First-principles data

LiO3 [Imm2], (100) surface, 4.1 Å film by r²SCAN → workfunction 5.37 eV
γ-CuTi-type AgTi, substitutional Cd on the Ti site (Cd_Ti), site fraction 1/16 by HSE → electronic density of states near the Fermi level (within about 0.4 eV) 0.353 states/eV per atom